First-principles data

Sr2Ca2SbBiO [I4mm], uniaxially strained by +2% along [001] by DFT (PBEsol) => atomic volume 27.7 A^3/atom